Computed values

Co2CuAl4 (No. 166) was studied in r²SCAN, where its formation energy per atom equals -0.38 eV atom⁻¹.
Y2Pd4In3 (No. 164) was studied in SevenNet-l3i5 (machine-learned potential) (remark: without LO-TO splitting), where its maximum zone-center phonon frequency (no LO-TO splitting) equals 159 cm^-1.
Within MACE-MPA-0 (machine-learned potential), Ba2ZnBi2 (Ibam) (-2.4% uniaxial strain along [010]) is found to have a strain-induced change in total energy of 3.785 meV atom⁻¹ and an axial stress under uniaxial loading (tensile positive) of -1.337 GPa.
Ag3CuRu2 (No. 38) (+1.5% biaxial strain in the (001) plane) was studied in r²SCAN, where its a-axis lattice constant equals 4.740 angstrom, its lattice constant b equals 2.761 angstrom, its c equals 14.46 angstrom, its crystallographic density Dx equals 10.35 g cm⁻³, its average nearest-neighbor distance equals 2.708 angstrom and its shortest bond length from Ru to its first coordination sphere equals 2.653 angstrom.
Ta4Al (No. 69) was studied in r²SCAN, where its density of states within about 0.2 eV of the Fermi energy equals 1.089 states/eV per atom.
Within r²SCAN, In3AlP4 (Cm) is found to have a mean atomic volume of 24.3 Å³ per atom.
Within evGW@r²SCAN, InAl3P4 (No. 38) is found to have a computed band gap of 2.29 eV.
Within PBEsol, Nb2Ni2Zn3 (C2/m) is found to have a formation energy per atom of -0.15 eV atom⁻¹.
Within AK13, ZnMoF6 (No. 148) is found to have a net magnetic moment μ of 0.25 μ_B/atom.
Al2SSeTe (No. 8) was studied in r²SCAN, where its directionally averaged hole effective mass (harmonic mean) equals 0.755 m₀, its shear modulus (VRH average) equals 19.73 GPa, its E_Hill equals 48.59 GPa, its Poisson's ratio (Voigt–Reuss–Hill average) equals 0.231 and its longitudinal acoustic velocity (polycrystalline average) equals 3.942 km s⁻¹.
Within LAK, AgGaSTe (No. 46) (at 4.5 GPa) is found to have a mean atomic volume of 23.6 Å³ per atom.
FeZnPb2O6 (No. 146) (on the lattice of FeZnSn2O6) was studied in r²SCAN, where its density of states within about 0.2 eV of the Fermi energy equals 0.216 states/eV per atom, its spin polarization near the Fermi level equals 96.16 % and its largest atomic spin magnetic moment equals 3.292 μ_B.